DFT (PBEsol) gives gallium(III) antimonide (GaSb) in P4/mmm (remark: doubtful: the k-mesh, or the interpolation on it, may be too coarse) a lowest optical phonon at the zone centre (negative if imaginary) of 34.78 cm⁻¹.
PET-MAD-S 1.6 (machine-learned potential) predicts that a nanosheet of ordered In₀.₅Ga₀.₅S (under an in-plane biaxial strain of +1%) has a lowest optical phonon at the zone centre (negative if imaginary) of 53.36 cm⁻¹.
DFT (PBEsol) predicts that the potassium silver selenide K₅AgSe₃ in P6̄2m has a lowest optical phonon at the zone centre (negative if imaginary) of 24.86 cm⁻¹.
PET-MAD-S 1.6 (machine-learned potential) gives the tantalum lithium sulfide TaLiS₂ in P6₃/mmc a lowest optical phonon at the zone centre (negative if imaginary) of -148.4 cm⁻¹.